Computed values

[LDA] Ga5P3As2 (Imm2, #44): CBM effective mass = 0.07 m_e
[HISS+SOC] CaB2Te4 (Cccm, #66): CBM effective mass = 0.36 m_e
[N12] CdPb2S2Se (P3m1, #156) (remark: doubtful): CBM effective mass = 0.18 m_e
[LDA] Ga2S5 (C2/m, #12): CBM effective mass = 0.27 m_e
[mBJ] Al2CuAsSe2 (I-4m2, #119): CBM effective mass = 0.27 m_e
[r2SCAN+rVV10+SOC] Zn2Cu4Si2SeS7 (Pm, #6): CBM effective mass = 0.24 m_e
[PBEsol] Ga2Al2PAs2Sb (P1, #1): CBM effective mass = 0.12 m_e
[r2SCAN] GaAl3S3Se3 (R3, #146): CBM effective mass = 0.60 m_e
[r2SCAN+D3(BJ)-ATM] AgLi5H4At2 (C222, #21): CBM effective mass = 0.67 m_e
[r2SCAN] Zn3Hg2S2Se3 (R3m, #160): CBM effective mass = 0.07 m_e
[WC] Ga4SeSTe4 (P1, #1): CBM effective mass = 0.21 m_e
[mTASK] BiLaRb2Te4 (P2/m, #10): CBM effective mass = 0.36 m_e
[PBEsol] OsSrNa2O6 (Fm-3m, #225): CBM effective mass = 0.73 m_e
[r2SCAN-L] CuLiP2 (C2/m, #12) (remark: doubtful: the gap is so narrow that the bands may be inverted): CBM effective mass = 0.30 m_e
[vdW-DF2] WSc2Y4O12 (P1, #1) (remark: doubtful): CBM effective mass = 4.22 m_e
[TASK] CuSiBiS (R3m, #160): CBM effective mass = 0.21 m_e
[LDA] BiLaNa2S4 (P2/m, #10) (remark: doubtful): CBM effective mass = 0.30 m_e
[r2SCAN] BiRb2CsF6 (R3, #146): CBM effective mass = 1.70 m_e
[PBEsol] GaScCu2S4 (I-4, #82): CBM effective mass = 0.78 m_e
[r2SCAN] GaAl4P4As (Imm2, #44) (remark: doubtful): CBM effective mass = 0.34 m_e
[r2SCAN-L] Lu2YK3Te6 (C2/m, #12) (remark: doubtful): CBM effective mass = 0.51 m_e
[r2SCAN+rVV10+SOC] PbHg3Se4 (P-43m, #215): CBM effective mass = 0.38 m_e
[PBEsol] ZrNa2Li2S3Se (P1, #1) (remark: doubtful: it relaxed to a cell whose proportions differ from the given one's by over 8%): CBM effective mass = 0.92 m_e
[HSE12s] Zn2SrO3 (Cmmm, #65): CBM effective mass = 0.37 m_e
[PBEsol] AuCsTe2Se (C2/c, #15): CBM effective mass = 0.17 m_e
[mTASK] BiMgNa (F-43m, #216): CBM effective mass = 0.10 m_e
[HSE12s] Bi2Ca2Ba3O2 (P-4m2, #115): CBM effective mass = 0.21 m_e
[PBEsol] HgNa4Sb2 (R-3m, #166): CBM effective mass = 0.17 m_e
[PBEsol] AlIrHfMg (F-43m, #216): CBM effective mass = 1.21 m_e
[r2SCAN] KTlAgTaSe4 (I222): CBM effective mass = 0.83 m_e
[LDA] LiCuGa2Se4 (I-4): CBM effective mass = 0.11 m_e
[r2SCAN] ScYNa2S4 (P2/m, #10) (remark: doubtful): CBM effective mass = 0.68 m_e